Boltzmann equation in the hybrid HSE06 predicts that monoclinic MgSnVO3F3 (space group P2_1/c) (remark: without scattering by spins) has a κ_L,max/κ_L,min (HSE06, 300 K) of 1.6, a κ_L along the lowest-κ_L direction (HSE06, 300 K) of 7.34 W/(m K) and a mean phonon thermal conductivity at 300 K from Boltzmann transport with the HSE06 hybrid functional of 9.47 W/(m K). Boltzmann equation in the hybrid HSE06 predicts that tetragonal KNaEuNbO5 (space group P4/nmm) (remark: without scattering by spins) has a κ_L,max/κ_L,min (HSE06, 300 K) of 1.5, a κ_L along the lowest-κ_L direction (HSE06, 300 K) of 2.17 W/(m K) and a mean phonon thermal conductivity at 300 K from Boltzmann transport with the HSE06 hybrid functional of 2.94 W/(m K).